An O atom (bonded to 3 In; 3.78 Å from the defect) at an O vacancy holding two H (charge +2; as one H on metal and a hydroxyl; the missing O was bonded to 2 In and 1 Ga; nearest metals Ga at 1.8 Å, In at 2.4 Å, Zn at 2.9 Å, In at 3.0 Å and In at 3.7 Å) in amorphous phase of InGaZnO₄ (270 K/ps quench) was studied in LAK on r2SCAN geometries (remark: such values missed their lab check; a learned potential made the glass), where its ¹⁷O quadrupole coupling C_Q (eQV_zz/h) equals 3.51 MHz.